Simulation summary

| Compound | Symmetry | Functional | Atomic volume [A^3/atom] |
|---|---|---|---|
| Zn2CdMgTe4 | No. 6 | PBEsol | 30.6 |
| MgBa2Br6 | No. 164 | PET-MAD-S 1.6 (machine-learned potential) | 34.2 |